{"formula": "Ti4Rh3Ir", "sg": "P4/mmm", "xc": "r2SCAN", "DOS(EF) (with SOC) [per eV per atom]": 1.13, "cohesion energy calculated with SO coupling [eV atom⁻¹]": 5.92}
{"formula": "Sn2PSe", "sg": "R-3m", "xc": "r2SCAN", "DOS(EF) (with SOC) [per eV per atom]": 0.46}
{"formula": "V3Pd6Pt2", "sg": "P-1", "xc": "r2SCAN", "DOS(EF) (with SOC) [per eV per atom]": 0.86}
{"formula": "Al3Ir2NiTiZr2", "sg": "Amm2", "xc": "r2SCAN", "DOS(EF) (with SOC) [per eV per atom]": 0.30, "cohesion energy calculated with SO coupling [eV atom⁻¹]": 5.74}